DFT results

crystal	space group	method	formation energy [eV per atom]
Ge1 Hf2 O8 Si1	I-4, No. 82	DFT-PBEsol	-3.0